With r2SCAN, we obtain for Sn₃CuSr₃ [C2/m, #12] an electrons per atom (filled shells, Cu 3d) of 9.8, a band centre from the Fermi level (filled shells, Cu 3d) of -2.64 eV, an electrons per atom (filled shells, Sn 5s) of 1.6, a band centre from the Fermi level (filled shells, Sn 5s) of -7.12 eV, an electrons per atom (filled shells, Sn 5p) of 3.6 and a band centre from the Fermi level (filled shells, Sn 5p) of -1.79 eV.
With r2SCAN, we obtain for Zn₃Au₂Zr [P6/mmm, #191] an electrons per atom (filled shells, Zr 4d) of 3.4, a band centre from the Fermi level (filled shells, Zr 4d) of -2.30 eV, an electrons per atom (filled shells, Au 5d) of 9.6, a band centre from the Fermi level (filled shells, Au 5d) of -5.72 eV, an electrons per atom (filled shells, Zn 3d) of 10 and a band centre from the Fermi level (filled shells, Zn 3d) of -7.89 eV.
With r2SCAN, we obtain for SrCaLaBiO6 [P-4n2] an electrons per atom (filled shells, La 5d) of 1.1, a band centre from the valence band top (filled shells, La 5d) of -2.00 eV, an electrons per atom (filled shells, La 4f) of 0.2, a band centre from the valence band top (filled shells, La 4f) of -0.96 eV, an electrons per atom (filled shells, Bi 6s) of 0.9 and a band centre from the valence band top (filled shells, Bi 6s) of -7.99 eV.
With r2SCAN, we obtain for ZrInMnS₃ [Cmcm, #63] an electrons per atom (filled shells, Mn 3d) of 5.5, a band centre from the Fermi level (filled shells, Mn 3d) of -3.48 eV, an electrons per atom (filled shells, In 5s) of 1.8, a band centre from the Fermi level (filled shells, In 5s) of -4.26 eV, an electrons per atom (filled shells, In 5p) of 1.0 and an electrons per atom (filled shells, Zr 4d) of 2.9.
With r2SCAN+rVV10, we obtain for C₉H₁₀Cl₂CuN₂ [P1̄, #2] an electrons per atom (filled shells, N 2p) of 3.6, a band centre from the valence band top (filled shells, N 2p) of -5.00 eV, an electrons per atom (filled shells, H 1s) of 0.7, a band centre from the valence band top (filled shells, H 1s) of -5.86 eV, an electrons per atom (filled shells, Cu 3d) of 9.3 and a band centre from the valence band top (filled shells, Cu 3d) of -2.05 eV.
Calculations on KB₅O₉H₂ [P2₁/c, #14] with r2SCAN yield an electrons per atom (filled shells, O 2p) of 4.9 and a band centre from the valence band top (filled shells, O 2p) of -2.88 eV.
With r2SCAN, we obtain for LaAu2Al3 [P6/mmm] an electrons per atom (filled shells, La 5d) of 2.2, a band centre from the Fermi level (filled shells, La 5d) of -2.68 eV, an electrons per atom (filled shells, La 4f) of 0.2, a band centre from the Fermi level (filled shells, La 4f) of -1.97 eV, an electrons per atom (filled shells, Au 5d) of 9.5 and a band centre from the Fermi level (filled shells, Au 5d) of -5.79 eV.
With r2SCAN+rVV10, we obtain for AgKRbAs [Ama2, #40] an electrons per atom (filled shells, Rb 4p) of 6.0, a band centre from the valence band top (filled shells, Rb 4p) of -11.79 eV, an electrons per atom (filled shells, K 3p) of 6.0, a band centre from the valence band top (filled shells, K 3p) of -14.71 eV, an electrons per atom (filled shells, Ag 4d) of 9.8 and a band centre from the valence band top (filled shells, Ag 4d) of -3.95 eV.
With r2SCAN, we obtain for Ga₆PtMg [C2/m, #12] an electrons per atom (filled shells, Pt 5d) of 9.0, a band centre from the Fermi level (filled shells, Pt 5d) of -4.09 eV, an electrons per atom (filled shells, Ga 4s) of 1.2, a band centre from the Fermi level (filled shells, Ga 4s) of -6.19 eV, an electrons per atom (filled shells, Ga 4p) of 2.1 and a band centre from the Fermi level (filled shells, Ga 4p) of -3.80 eV.
Calculations on Ta2NbBe9 [R-3m] with r2SCAN yield an electrons per atom (filled shells, Ta 5d) of 3.8, a band centre from the Fermi level (filled shells, Ta 5d) of -1.88 eV, an electrons per atom (filled shells, Nb 4d) of 4.1 and a band centre from the Fermi level (filled shells, Nb 4d) of -1.95 eV.
Calculations on Ag₂Y₆N [P2₁/c, #14] with r2SCAN yield an electrons per atom (filled shells, Y 4d) of 2.0, a band centre from the Fermi level (filled shells, Y 4d) of -1.41 eV, an electrons per atom (filled shells, Ag 4d) of 9.7, a band centre from the Fermi level (filled shells, Ag 4d) of -5.12 eV, an electrons per atom (filled shells, N 2p) of 4.2 and a band centre from the Fermi level (filled shells, N 2p) of -3.90 eV.
Calculations on ZnLi₂SiSe₄ [I4̄, #82] with r2SCAN yield an electrons per atom (filled shells, Zn 3d) of 10, a band centre from the valence band top (filled shells, Zn 3d) of -5.97 eV, an electrons per atom (filled shells, Si 3p) of 2.2, an electrons per atom (filled shells, Se 4p) of 4.9 and a band centre from the valence band top (filled shells, Se 4p) of -1.81 eV.